Calculated properties

| crystal | symmetry | case | method | remark | γ_surf [J/m2] | expt. |
|---|---|---|---|---|---|---|
| β-silver gallium oxide (100) | - | 5.5-Å-thick slab | PBEsol | - | 0.77 | - |
| hexagonal C₂Sc₄SeSn (112̄0) | P6̄m2, #187 | 3.4-Å-thick slab | PBEsol | - | 1.26 | - |
| tetragonal TaRuRhGe (tantalum ruthenium rhodium germanide) | I4̄m2, #119 | (100) face, 4.0-Å-thick slab | r²SCAN | - | 2.31 | - |
| tetragonal GeOSc (100) | P4/nmm, #129 | 3.7-Å-thick slab | HSE06 | doubtful: it includes the strain energy of another functional's geometry | 0.89 | - |
| orthorhombic In₂Te (indium telluride) | Cmcm, #63 | (010) face, 19.4-Å-thick slab | r²SCAN+SOC | - | 0.33 | - |
| tetragonal intermetallic Ta₂AuAl (110) | P4/mmm, #123 | 4.0-Å-thick slab | r²SCAN | - | 2.04 | - |
| NbPdSi | P-62m | (10-10) surface, 9.2 Å film | PBEsol | - | 2.30 | - |
| beta2-F₆Na₂Th (101̄0) | - | 5.2-Å-thick slab | HISS | doubtful: it includes the strain energy of another functional's geometry | 0.31 | - |
| hexagonal intermetallic Ti₄GaSn (112̄0) | P6̄m2, #187 | 4.6-Å-thick slab | rev-vdW-DF2 | doubtful: it includes the strain energy of another functional's geometry | 1.60 | - |
| tetragonal intermetallic NbCo₃Al₂ (101) | P4/mmm, #123 | 10.6-Å-thick slab | PBEsol | - | 2.98 | - |
| orthorhombic KAuO₂ (potassium aurate) | Cmcm, #63 | (100) face, 4.3-Å-thick slab | PET-OMat-S (machine-learned potential) | - | 0.16 | - |
| CaPd2GeSi | I4mm | (100) surface, 4.2 Å film | HSE06 | doubtful: it includes the strain energy of another functional's geometry | 1.08 | - |
| orthorhombic Rb₂PtTe₂ (rubidium platinum telluride) | Immm, #71 | (100) face, 6.0-Å-thick slab | HISS+SOC | doubtful: it includes the strain energy of another functional's geometry | 0.69 | - |
| delafossite copper gallium oxide (101̄0) | R3̄m, #166 | 6.0-Å-thick slab | vdW-DF2 | doubtful: it includes the strain energy of another functional's geometry | 1.40 | - |
| hexagonal Nb (niobium metal) | P6₃/mmc, #194 | (101̄0) face, 4.7-Å-thick slab | MACE-MPA-0 (machine-learned potential) | - | 1.82 | Nb (Im-3m): mean surface energy 2.1 J/m² (high temperature, printed temperature unit doubtful) |
| orthorhombic CdSeTe₄Zn₄ (100) | Imm2, #44 | 6.4-Å-thick slab | HSE06 | - | 0.30 | - |
| tetragonal intermetallic Ta₇Mo (100) | I4/mmm, #139 | 4.6-Å-thick slab | r²SCAN+rVV10 | - | 2.95 | - |
| tetragonal CaRh₂Si₂ (calcium rhodium silicide) | I4/mmm, #139 | (100) face, 4.0-Å-thick slab | PBEsol | - | 1.83 | - |
| rhombohedral intermetallic Fe₆Co (112̄0) | R3̄, #148 | 10.5-Å-thick slab | EAM (force field) | - | 1.68 | - |
| monoclinic Ti₂NiAs (titanium nickel arsenide) | P2₁/m, #11 | (100) face, 9.3-Å-thick slab | r²SCAN+rVV10 | - | 2.05 | - |
| rhombohedral intermetallic Ir₂Ni₃ (101̄1) | R3̄m, #166 | 9.1-Å-thick slab | r²SCAN | - | 2.61 | - |
| hexagonal Ca₃AuIn₃Ge₂ (calcium gold indium germanide) | P6̄2m, #189 | (101̄0) face, 6.3-Å-thick slab | r²SCAN+SOC | doubtful: it includes the strain energy of another functional's geometry | 0.95 | - |
| LiTl | Pm-3m | (110) surface, 7.2 Å film | HSE06 | doubtful: it includes the strain energy of another functional's geometry | 0.54 | - |
| orthorhombic Ge₂Si₂Ti₅W (010) | Cmmm, #65 | 6.5-Å-thick slab | PET-OMat-S (machine-learned potential) | - | 1.18 | - |